First-principles data

Calculations on a near-interface Si vacancy in a pseudomorphic Si0.5Ge0.5/Si(001) heterostructure (2.1 Å deep in Si0.5Ge0.5 from interface 1, site coordinated by 2 Ge and 2 Si) with r²SCAN (remark: one site in one model; shallow levels aren't counted; a nearby site is lower; a lower state of another sort isn't counted) yield a stable charge with the Fermi level at the VBM of Si0.5Ge0.5 of 0.00 e and a stable charge with the Fermi level at the CBM of Si0.5Ge0.5 of -2 e. Calculations on a Si dangling bond (backed by two Si and one Ge, a centre of the Pb family) with B in place of the Si near the interface of SiO2 on Si0.5Ge0.5(001) coherently strained to Si (in the Si0.5Ge0.5, 0.9 Å away from interface 1) with TASK (remark: one site in one model; shallow levels aren't counted) yield a stable charge with the Fermi level at the VBM of Si0.5Ge0.5 of 0.00 e and a stable charge with the Fermi level at the CBM of Si0.5Ge0.5 of -1 e. Calculations on a Si₂Ge≡Si• centre near the HfO2/SiO2/Si0.5Ge0.5(001) interface, Si0.5Ge0.5 pseudomorphically strained to Si (depth 0.6 Å in Si0.5Ge0.5, interface 4 = lower (001) Si0.5Ge0.5 face meeting SiO2) with TASK (remark: one site in one model; shallow levels aren't counted) yield a stable charge with the Fermi level at the VBM of Si0.5Ge0.5 of 0.00 e and a stable charge with the Fermi level at the CBM of Si0.5Ge0.5 of -1 e.